Computed values

When a Σ = 11 (332) boundary in copper containing a monovacancy at its most spacious host site is calculated with PET-MAD (a learned potential, grain ang: 20, relaxed ang: 15), the segregation energy normalised per defect is -0.0573 eV, the grain boundary energy is 1.36 J/m² and the grain-boundary free volume is 0.582 Å. When a (11-21) grain boundary in ruthenium with oxygen occupying interstitial position 1 is calculated with r2SCAN, the segregation energy normalised per defect is -0.906 eV, the grain boundary energy is 0.328 J/m², the grain-boundary free volume is 0.442 Å and the RA is 0.7638 fΩ m².